DFT results

| compound | space group | functional | magnetic moment [μB per atom] |
|---|---|---|---|
| monoclinic Y2LiKO4 | No. 10 | r2SCAN meta-GGA | 0.00 |
| cubic Tl3Pd13 | No. 229 | r2SCAN meta-GGA | 0.00 |